DFT results

rocksalt LuS; r²SCAN; electron-phonon mass enhancement parameter λ 0.897; electronic mean free path at T = 300 K 3.554 nm